Simulation summary

DFT (r2SCAN) gives MnFe2Pd3 (Pmmm) (on the lattice of MnFe2Ni3) a N(E) within ~0.2 eV of EF of 0.537 states/eV per atom, a degree of spin polarisation around EF of -28.93 % and a largest local magnetic moment (spin contribution) of 3.311 μB.
DFT (PBE) gives rock-salt lanthanum monotelluride a N(E) within ~0.2 eV of EF of 0.597 states/eV per atom, an average vF of 8.048 10⁵ m/s, a VRH shear modulus G of 20.20 GPa, a Young's modulus (Voigt–Reuss–Hill average) of 54.16 GPa, a c11 of 142.8 GPa and a c12 of 13.64 GPa.
LAK predicts that FeNiSi4 (P4/mmm) has a N(E) within ~0.2 eV of EF of 0.371 states/eV per atom.
DFT (LDA) gives delta-titanium nitride a N(E) within ~0.2 eV of EF of 0.397 states/eV per atom and an average vF of 7.369 10⁵ m/s.
vdW-DF-cx predicts that Ta6CN2 (P312) has a N(E) within ~0.2 eV of EF of 0.292 states/eV per atom.
rSCAN gives CaF2-type Ga2Pt a N(E) within ~0.2 eV of EF of 0.354 states/eV per atom and an average vF of 11.39 10⁵ m/s.
WC gives PbSiGe2 (R3m, #160) (in the unit cell of SnSiGe2) a N(E) within ~0.2 eV of EF of 0.131 states/eV per atom.
DFT (PBE) gives CaCuP (P63/mmc) (remark: doubtful: the average over energy may be far from the value at the Fermi level itself, and can even change the other way) a N(E) within ~0.2 eV of EF of 0.087 states/eV per atom.
DFT (PBEsol) gives TaVGe2 (Pmm2, #25) a N(E) within ~0.2 eV of EF of 0.523 states/eV per atom and an average vF of 4.394 10⁵ m/s.
DFT (LDA) predicts that ReMoSe3Te (P3m1, #156) has a N(E) within ~0.2 eV of EF of 0.584 states/eV per atom and a largest local magnetic moment (spin contribution) of 0.000 μB.
DFT (PBEsol) predicts that Cu2Sc (I4/mmm, #139) has a N(E) within ~0.2 eV of EF of 0.395 states/eV per atom and an average vF of 5.056 10⁵ m/s.
LAK predicts that W2TaN3 (Amm2, #38) ((100) in-plane biaxial strain of +3%) has a N(E) within ~0.2 eV of EF of 0.478 states/eV per atom.
DFT (LDA) gives niobium dioxide (NbO2) (P63/mmc, #194) a N(E) within ~0.2 eV of EF of 0.725 states/eV per atom.
WC gives NiPtCoRu (Pmmm, #47) (remark: not the ground state) a N(E) within ~0.2 eV of EF of 1.601 states/eV per atom, a degree of spin polarisation around EF of -10.22 % and a largest local magnetic moment (spin contribution) of 1.334 μB.
DFT (PBE) gives rock-salt HfN (Fm-3m) a N(E) within ~0.2 eV of EF of 0.312 states/eV per atom and an average vF of 10.65 10⁵ m/s.
In the lab, BiFeO3 (R3c) shows an ordered moment of 3.75 μB (for Fe). PW91 gives bismuth ferrite (BiFeO3) (P4mm, #99) (remark: not the ground state) a N(E) within ~0.2 eV of EF of 0.170 states/eV per atom, a degree of spin polarisation around EF of -15.58 % and a largest local magnetic moment (spin contribution) of 3.890 μB.